Calculated properties

Compound	Space group	Case	Method	Remark	Result	lab value
LaAu3	P63/mmc	-	BEEF-vdW	-	density of states within about 0.4 eV of the Fermi energy 0.374 states/eV per atom	-
(001) USb surface	Fm-3m	12.2 Å slab	LDA	-	calculated band gap 0.00 eV	bulk USb (NaCl type, Fm-3m): band gap = 0 eV (metallic, no gap)
Sr3Mn2FeO9	P3m1	Rb-on-Sr substitution (site 2 of 3), site fraction 1/9	r²SCAN	-	lattice parameter a 5.391 Å; unit-cell edge length c 6.605 Å; mean dopant-site bond length (CN = 12) 2.774 Å; lattice volume change on a per-atom basis 0.379 %	-
BaAg2Al	R-3m	-	HSE06	-	density of states within about 0.2 eV of the Fermi energy 0.475 states/eV per atom; mean Fermi velocity ⟨vF⟩ 6.634 10⁵ m/s	-
(100) Se surface	Cmcm	12.4 Å slab	HSE06	doubtful	density of states within about 0.2 eV of the Fermi energy 0.189 states/eV per atom	-
BaPtAs2O8	C2/m	Sn-on-As substitution, site fraction 1/6	r²SCAN	-	net spin magnetic moment per cell 1 μB; largest on-site spin moment 0.338 μB	-
(11-20) In3Al2N2P3 surface	R3m	3.8 Å slab	r²SCAN	-	calculated band gap 2.11 eV	-
(101) Sc3Ru2Au surface	P4/mmm	12.3 Å slab	optB88-vdW	-	density of states within about 0.2 eV of the Fermi energy 0.549 states/eV per atom	-